Simulation summary

compound & symmetry & functional & result \\
\hline
Ba(N3)2 & Fddd & r2SCAN & mean atomic volume 17.2 Å³ per atom \\
Tl₂ThF₆ & P-62m & HSE06 & theoretical energy gap 4.77 eV \\
ordered In₀.₇₅Al₀.₂₅As₀.₅P₀.₅ & Pmc2₁ & r2SCAN+rVV10 & magnetic moment per atom 0.00 μB/atom \\
MgHfF₆ & Fm-3m & G₀W₀@r2SCAN, before the exciton & one-shot GW bandgap before subtracting the exciton binding energy 12.18 eV \\
Ba2AuAs & Pmn21 & r2SCAN & mean atomic volume 33.4 Å³ per atom \\
Ba2Al2ZrO7 & C2/c & r2SCAN & magnetic moment per atom 0.00 μB/atom \\
Rb₂Pt₃Se₄ & C2/m & HSEsol & theoretical minimum vertical gap between the valence and conduction bands 0.61 eV; density 6.74 g/cm³; decomposition energy (negative if stable) 149 meV/atom \\
LiNbO3-type FeInO₃ & - & HSE06 & theoretical energy gap 3.68 eV \\
ZnBr₂ & R-3m & r2SCAN+rVV10 & magnetic moment per atom 0.00 μB/atom \\
Na₂CdO₂ & Pbcn & HSE06 & formation energy from the elements -1.17 eV atom⁻¹ \\
Be₂MnO₃ & Imm2 & r2SCAN & theoretical energy gap 2.81 eV \\
NiRuF₆ & R-3 & PBE & magnetic moment per atom 0.00 μB/atom \\